Calculated properties

Compound  Symmetry  Theory  Remark  Result
tetragonal Ag2ZnSnS4  I-4, tetragonal  r²SCAN + spin-orbit coupling  The undoped crystal's own electrons and holes change the coefficient by 10 μV/K or more up to 10¹⁸ per cm³ at 900 K, and the second set's often at heavier doping and lower temperature too. Those values hang on the gap, and on giving electrons and holes the same relaxation time. r2SCAN usually makes a gap too narrow. HSE06 gives these bands a gap of 1.63 eV  S_undoped(600 K) -568 μV K⁻¹; S_undoped(900 K) -392 μV K⁻¹
arsenopyrite-type RhSb2  -  r²SCAN + spin-orbit coupling  The undoped crystal's own electrons and holes change the coefficient by 10 μV/K or more up to 10¹⁹ per cm³ at 300 K, up to 10²⁰ at 600 K and up to 10²⁰ at 900 K, and the second set's often at heavier doping and lower temperature too. Those values, of which some even have their sign reversed, hang on the gap, and on giving electrons and holes the same relaxation time. HSE06 gives these bands a gap of 0.14 eV  intrinsic thermopower along the most conductive direction at room temperature -2 μV K⁻¹; intrinsic thermopower along the most conductive direction at 600 K -10 μV K⁻¹; intrinsic thermopower along the most conductive direction at 900 K -37 μV K⁻¹; undoped Seebeck coefficient along the second-best conducting direction at room temperature 62 μV K⁻¹; undoped Seebeck coefficient along the second-best conducting direction at 600 K -59 μV K⁻¹; undoped Seebeck coefficient along the second-best conducting direction at 900 K -19 μV K⁻¹
chalcopyrite CdGeAs2  I-42d  r²SCAN + spin-orbit coupling  The undoped crystal's own electrons and holes change the coefficient by 10 μV/K or more up to 10¹⁹ per cm³ at 600 K and up to 10¹⁹ at 900 K, and the second set's often at heavier doping and lower temperature too. Those values, of which some even have their sign reversed, hang on the gap, and on giving electrons and holes the same relaxation time. r2SCAN usually makes a gap too narrow. HSE06 gives these bands a gap of 0.52 eV  S_undoped(300 K) -172 μV K⁻¹; S_undoped(600 K) -110 μV K⁻¹; S_undoped(900 K) -85 μV K⁻¹
AuTe2Cl  Cmcm  HSE06 + spin-orbit coupling  -  c-axis Seebeck coefficient αc (undoped, T = 300 K) -50 μV K⁻¹; c-axis Seebeck coefficient αc (undoped, T = 600 K) -61 μV K⁻¹; c-axis Seebeck coefficient αc (undoped, T = 900 K) -67 μV K⁻¹
orthorhombic Ag3SbS4  Pmn21, orthorhombic  r²SCAN + spin-orbit coupling  The undoped crystal's own electrons and holes change the coefficient by 10 μV/K or more up to 10¹⁸ per cm³ at 600 K and up to 10¹⁹ at 900 K, and the second set's often at heavier doping and lower temperature too. Those values, of which some even have their sign reversed, hang on the gap, and on giving electrons and holes the same relaxation time. r2SCAN usually makes a gap too narrow. HSE06 gives these bands a gap of 1.20 eV  c-axis Seebeck coefficient αc (undoped, T = 300 K) -756 μV K⁻¹; c-axis Seebeck coefficient αc (undoped, T = 600 K) -361 μV K⁻¹; c-axis Seebeck coefficient αc (undoped, T = 900 K) -232 μV K⁻¹
omeiite (OsAs2)  -  HSE06 + spin-orbit coupling  -  S_undoped(600 K) -262 μV K⁻¹; S_undoped(900 K) -233 μV K⁻¹
wurtz-stannite Ag2CdSnS4  -  HSE06 + spin-orbit coupling  -  S_undoped(900 K) -575 μV K⁻¹
orthorhombic Rb2SiAs2  Ibam, orthorhombic  r²SCAN + spin-orbit coupling  -  a-axis Seebeck coefficient αa (undoped, T = 900 K) -542 μV K⁻¹; Seebeck coefficient Sb of the undoped material at 900 K 247 μV K⁻¹; c-axis Seebeck coefficient αc (undoped, T = 900 K) -75 μV K⁻¹